First-principles data

tetragonal BaTiO3(100) deposited on cuprite Cu2O(110) by r²SCAN+rVV10 -> shortest nearest-neighbor distance across the interface 1.86 Å
rhombohedral Ga3PO7(11-20) deposited on cubic RbBr(100) by r²SCAN+rVV10 -> shortest nearest-neighbor distance across the interface 2.34 Å